DFT results

Within MACE-MPA-0 (machine-learned potential), HfNbO4 [P-4m2] is found to have a minimum optical phonon frequency ω_min at the Γ point (imaginary modes negative) of 60.42 cm-1. PbCdSeTe [R3m] was studied in r2SCAN meta-GGA, where its minimum optical phonon frequency ω_min at the Γ point (imaginary modes negative) equals 45.11 cm-1. Al3InP4 [P-43m] (under biaxial strain of +1% in the (001) plane) was studied in GFN1-xTB (tight binding), where its minimum optical phonon frequency ω_min at the Γ point (imaginary modes negative) equals 80.19 cm-1. Within PET-OMat-S (machine-learned potential), 3C-gallium monophosphide (+1% [110] uniaxial strain) is found to have a minimum optical phonon frequency ω_min at the Γ point (imaginary modes negative) of 341.2 cm-1. Within DFT (PBE), a two-dimensional (2D) nanosheet of plumbous chloride (PbCl2) (at the lattice parameters of PbBr2) is found to have a minimum optical phonon frequency ω_min at the Γ point (imaginary modes negative) of 59.93 cm-1. tantalum digermanide (TaGe2) [I4/mmm] (3 GPa) was studied in PET-OMAD-S (machine-learned potential), where its minimum optical phonon frequency ω_min at the Γ point (imaginary modes negative) equals 163.8 cm-1. MoSeTe [P-6m2] was studied in optB88-vdW, where its minimum optical phonon frequency ω_min at the Γ point (imaginary modes negative) equals 16.52 cm-1. BaSrHf2O6 [Fm-3m] was studied in SevenNet-0 (machine-learned potential), where its minimum optical phonon frequency ω_min at the Γ point (imaginary modes negative) equals -104.6 cm-1. Within SevenNet-0 (machine-learned potential), Ge2ZrHfO6 [Pmm2] is found to have a minimum optical phonon frequency ω_min at the Γ point (imaginary modes negative) of -263.1 cm-1. RbCdSb [P4/nmm] (under biaxial strain of +1.2% in the (001) plane) was studied in DFT (PBEsol), where its minimum optical phonon frequency ω_min at the Γ point (imaginary modes negative) equals 39.59 cm-1. HgZnSTe [R3m] (at 2 GPa) was studied in r2SCAN meta-GGA, where its minimum optical phonon frequency ω_min at the Γ point (imaginary modes negative) equals 29.23 cm-1. HfZr3O8 [I-42m] (at 12 GPa) was studied in SevenNet-l3i5+D3(BJ) (machine-learned potential), where its minimum optical phonon frequency ω_min at the Γ point (imaginary modes negative) equals 115.6 cm-1.